Computed values

Crystal  Space group  Case  Theory  Remark  Result
Co2Ni4In2BC  I4/mmm  on the lattice of Ir2Ni4In2BC  SOGGA11  -  DOS within ~0.2 eV of EF 0.694 states/eV per atom; electron spin polarization in an energy window around EF -14.05 %; maximum local spin moment 0.874 μ_B
Ti3AuN  Pm-3m, cubic  +3% equibiaxial strain in (001), other strain components zero  r²SCAN  -  lowest zone-centre optic mode frequency (negative when imaginary) 113.4 cm^-1
K2BiO3F  I4mm, tetragonal  -  GGA-PBEsol  -  DOS within ~0.2 eV of EF 0.088 states/eV per atom; G_VRH 27.84 GPa; E_Hill 71.84 GPa; C11 123.8 GPa; C12 36.66 GPa; C13 30.23 GPa
GeO  I4/m, tetragonal  -  HSE  -  calculated band gap 2.23 eV
ZnO  F-43m, cubic  uniaxially strained by +2.4% along [001]  r²SCAN  -  lowest zone-centre optic mode frequency (negative when imaginary) 381.3 cm^-1
Ba3Sc2ZrS9  P-3m1, trigonal  -  LDA  doubtful: it includes the strain energy of another functional's geometry  ΔEf -2.09 eV atom⁻¹
Ta3MoSi2C2  P3m1, trigonal  with the lattice vectors of Ta3MoGa2C2  HSE  -  calculated band gap 0.00 eV
HfPd5  Cmmm, orthorhombic  -  HSE  without LO-TO splitting  maximum zone-center phonon frequency (no LO-TO splitting) 201 cm^-1
HfTaNbCu  F-43m  -  SevenNet-l3i5 (machine-learned potential)  -  polycrystalline P-wave velocity 3.616 km/s; polycrystalline shear wave velocity 1.238 km/s; Debye temperature from elastic constants 161.2 K
RbNaGe2H6  Pm, monoclinic  -  SCAN0  -  calculated band gap 3.81 eV
Sc2Te  I4/mmm, tetragonal  (001)-plane biaxial strain: -1.5%  GGA-PBEsol  -  lowest zone-centre optic mode frequency (negative when imaginary) 89.70 cm^-1
Zn2GeSiAs4  I-42m  -  PET-OMat-S (machine-learned potential)  -  lowest zone-centre optic mode frequency (negative when imaginary) 80.30 cm^-1; orientation-averaged phonon thermal conductivity at room temperature 16.14 W/m-K; phonon thermal conductivity perpendicular to the c-axis at room temperature 17.13 W/m-K; lattice contribution to the c-axis thermal conductivity at room temperature 14.14 W/m-K; directionally averaged lattice thermal conductivity at room temperature without isotope scattering 16.71 W/m-K
BaYTe2  P4/mmm, tetragonal  -  GGA-PBEsol  -  DOS within ~0.2 eV of EF 0.429 states/eV per atom; mean Fermi velocity ⟨vF⟩ 6.325 10⁵ m/s; G_VRH 23.74 GPa; E_Hill 60.96 GPa; C11 75.90 GPa; C12 56.50 GPa
Sb4BNAs4  I-4, tetragonal  -  GGA-PBEsol  -  DOS within ~0.2 eV of EF 0.060 states/eV per atom; G_VRH 22.85 GPa; E_Hill 60.33 GPa; C11 79.35 GPa; C12 34.19 GPa; C13 42.48 GPa
TeSO6  R-3, rhombohedral  -  PET-MAD-S 1.6 (machine-learned potential)  -  G_VRH 157.8 GPa; E_Hill 356.1 GPa; C11 331.2 GPa; C12 -6.15 GPa; C13 107.1 GPa; C33 412.2 GPa
BP  P63/mmc  -  r²SCAN  -  DOS within ~0.2 eV of EF 0.254 states/eV per atom; mean Fermi velocity ⟨vF⟩ 11.20 10⁵ m/s; relative energy vs. the sphalerite-type polymorph 1347 meV atom⁻¹